First-principles data

Crystal, Space group, Case, Functional, Remark, Surface energy [J/m²]
Pd2Ag7, "P-31m, trigonal", "(10-10)-oriented surface, 17.0 Å thick film", r2SCAN+SOC, doubtful: it includes the strain energy of another functional's geometry, 1.24
TaTi2SiC4, "P3m1, trigonal", "(11-20)-oriented surface, 6.5 Å thick film", r2SCAN, -, 2.02
ordered K0.5Na0.5C, "Pnma, orthorhombic", "(010)-oriented surface, 13.6 Å thick film", LDA, doubtful: it includes the strain energy of another functional's geometry, 0.48
Ir2ZnGa, P4/mmm, "(110) surface, 12.7 Å film", r2SCAN, -, 2.01
Mg5Ni, "P4/mmm, tetragonal", "(101)-oriented surface, 9.0 Å thick film", r2SCAN, -, 0.92
TaNb2Al9, "C2/m, monoclinic", "(110)-oriented surface, 10.5 Å thick film", BEEF-vdW, doubtful: it includes the strain energy of another functional's geometry, 2.22
BaCaTe4, P4/nbm, "(100) surface, 13.8 Å film", r2SCAN+D3(BJ)-ATM, -, 0.52
InAl2NAs2, "P3m1, trigonal", "(11-20)-oriented surface, 5.8 Å thick film", PET-OMat-S (machine-learned potential), -, 0.69